DFT results

formula & space group & system & functional & remark & result \\
\hline
DyLiS$_{2}$ & P6$_{3}$/mmc, hexagonal & - & vdW-DF3-opt2 & - & formation energy -1.9 eV/atom \\
Rb2NaMoF6 & Fm-3m & - & r2SCAN+U & the magnetic order is undecided & net magnetic moment 0.3 μB/atom \\
CoTiGe & F$\bar{4}$3m, cubic & - & r²SCAN & - & density 6.70 g/cm³; energy above competing phases 121 meV/atom; cohesive energy 4.88 eV/atom; states at Fermi level 0.88 per eV per atom \\
TlRbSe$_{2}$ & I$\bar{4}$m2, tetragonal & - & HSE06 & - & computed least direct gap 1.16 eV \\
NaMoF4 & P21/c & - & r²SCAN & - & volume 14 Å³/atom \\
Na$_{2}$CsSb & Fm$\bar{3}$m, cubic & - & r2SCAN+rVV10 & - & computed band gap 1.1 eV \\
AlLaCaO$_{4}$ & I4mm, tetragonal & - & r²SCAN & - & shear modulus 90 GPa; Young's modulus 230 GPa \\
Ga$_{4}$FeY & Pmma, orthorhombic & - & r²SCAN & - & largest atomic moment 1.72 μB; magnetisation 0.00 T; size of the spin polarisation at Fermi level 0.0 %; lead of parallel spins over the best other order -71 meV per magnetic atom \\
Li17Sr2 & P6/mmm & - & r²SCAN & - & density 1.01 g/cm³; energy above competing phases 25 meV/atom; cohesive energy 1.58 eV/atom; states at Fermi level 0.56 per eV per atom \\
GaBiO$_{3}$ & Cm, monoclinic & - & HSE06+D3 & - & formation energy -1.6 eV/atom \\
MoGeSi & P4/nmm & - & r²SCAN & - & shear modulus 170.9 GPa; Young's modulus 396 GPa \\
RbCrCl3 & C2/c & - & PBE & - & formation energy -1.4 eV/atom \\
BeKSbF$_{6}$ & P2$_{1}$, monoclinic & - & r²SCAN & - & density 3.30 g/cm³; energy above competing phases 35 meV/atom; cohesive energy 4.35 eV/atom \\
U$_2$RuC$_2$ & No. 139 & - & r²SCAN & - & density 13.41 g/cm³; cohesive energy 6.82 eV/atom; states at Fermi level 0.52 per eV per atom \\
IrRu$_{4}$Mg$_{2}$Si$_{3}$ & R$\bar{3}$m, rhombohedral & - & r²SCAN & - & bulk modulus 215 GPa \\
U$_{2}$YS$_{2}$ & R$\bar{3}$m, rhombohedral & - & r²SCAN & - & density 10.52 g/cm³; energy above competing phases 12 meV/atom; cohesive energy 5.79 eV/atom; states at Fermi level 0.98 per eV per atom \\
NH$_{4}$HPCl$_{3}$ & P2$_{1}$, monoclinic & - & r2SCAN+D4 & - & volume 16 Å³/atom \\
GeF$_{2}$ & Pnma, orthorhombic & - & HSE06 & - & computed band gap 5.5 eV \\
Fe$_{4}$Ag$_{2}$Se$_{2}$S$_{5}$ & C2, monoclinic & - & r²SCAN & - & formation energy -0.4 eV/atom \\
CrNiO$_{3}$ & R3c, rhombohedral & - & r2SCAN+rVV10 & - & largest atomic moment 2.20 μB; magnetisation 1.01 T; size of the spin polarisation at Fermi level 100 %; lead of parallel spins over the best other order 26 meV per magnetic atom \\
SnNi$_{5}$AsP$_{3}$ & Cmc2$_{1}$, orthorhombic & no spin & r²SCAN & - & formation energy -0.4 eV/atom \\
TaTi$_{4}$C$_{2}$N$_{3}$ & R$\bar{3}$m, rhombohedral & ion: Cu, by: interstitial, directions: 1 & a learned potential (on structures that it relaxed and DFT didn't) & - & migration barrier for interstitial Cu, by a learned potential 1.60 eV \\
Cu$_{3}$Sr$_{2}$As$_{4}$ & P$\bar{4}$m2, tetragonal & - & r²SCAN & - & net magnetic moment 0.0 μB/atom \\
Cs$_{3}$NiO$_{5}$C & P$\bar{1}$, triclinic & - & r2SCAN+U & - & volume 22 Å³/atom \\
KTiO2 & R-3m & - & r2SCAN+U & - & density 3.81 g/cm³; energy above competing phases 5 meV/atom \\
AgSrSeF & P4/nmm & - & r²SCAN & - & computed band gap 1.6 eV \\
CuNiO$_{5}$S & C2/m, monoclinic & - & r2SCAN+U & - & spin polarisation of a current along its best direction 0.0 %; largest altermagnetic splitting 0.00 eV; mean altermagnetic splitting 0.000 eV; lead of the best altermagnetic order over the best other -6.4 meV per magnetic atom \\
BiMnO3 & C2/c & element: Mn & PBEsol+U+V (U and V by linear response) & - & largest moment of an atom by PBEsol+U+V 3.50 μB \\
Sm$_{5}$RbTe$_{8}$ & C2/m, monoclinic & - & PBE & 4f moments left out & net magnetic moment 0.0 μB/atom \\
TiCr$_{2}$O$_{5}$ & C2/c, monoclinic & - & r²SCAN & - & volume 10 Å³/atom \\
CuKBr$_{2}$ & Pa$\bar{3}$, cubic & no spin & r²SCAN & - & bulk modulus 10 GPa \\
FeMgO$_{2}$ & I4$_{1}$/a, tetragonal & - & r2SCAN+U & - & net magnetic moment 1.0 μB/atom \\